With r2SCAN meta-GGA, we obtain for Cu diffusion along the coincidence interface of Ru(0001) with O-terminated α-quartz SiO2(0001) (lattices matched 13:4 by surface cells, in-plane rotation 13.9°, SiO2 lattice strained to fit by -0.9% and -0.9%) (remark: this method missed its lab check; an idealized interface) a migration barrier of the pair of substitutional Cu and a vacancy on Ru sites (along [2-1-10]) of 2.40 eV, a migration barrier of the pair of substitutional Cu and a vacancy on Ru sites (along [01-10]) of 2.40 eV, a migration barrier of the Cu interstitial or interstitialcy (along [2-1-10]) of 0.86 eV and a migration barrier of the Cu interstitial or interstitialcy (along [01-10]) of 0.86 eV.